{"formula": "CoPd3Si8", "sg": "Cmmm", "xc": "SOGGA", "formation energy [eV/atom]": -0.42}
{"formula": "lanthanum rhodium indium boride LaRh₂In₂B", "sg": "P4/mmm", "xc": "SOGGA", "calculated band gap [eV]": 0.00}
{"formula": "strontium aluminum oxide SrAl₄O₇", "sg": "C2/c", "xc": "DD-r²SCANH", "calculated smallest direct gap [eV]": 7.747, "lab value": "SrAl4O7 (C2/c): optical gap = 5.11 eV (powder, doped with 15% Dy3+, combustion synthesis, UV absorption)"}
{"formula": "rubidium silver silicide RbAgSi₂", "sg": "P4/mmm", "xc": "r²SCAN+D3(BJ)", "remark": "doubtful", "mean electronic relative permittivity": 4.742, "long-wavelength refractive index (mean over directions)": 2.178}
{"formula": "ordered Ga₀.₇₅Al₁.₂₅AsBi", "sg": "R3m", "case": "on the lattice of Ga3Al5As4Sb4", "xc": "HSE", "calculated band gap [eV]": 0.00}
{"formula": "TlAsTe2", "sg": "R3m", "xc": "r²SCAN", "volume [Å³/atom]": 31.3}
{"formula": "Rb₄PI", "sg": "R-3m", "xc": "HSE", "remark": "without LO-TO splitting", "highest zone-center phonon [cm-1]": 194}
{"formula": "Bi3FeO", "sg": "Pm-3m", "case": "on the lattice of Bi3GaO", "xc": "PBEsol+SOC", "density of states within about 0.2 eV of the Fermi level [states/eV per atom]": 1.483, "largest spin moment on one atom [μB]": 3.145, "largest orbital moment on one atom, in size [μB]": 0.270}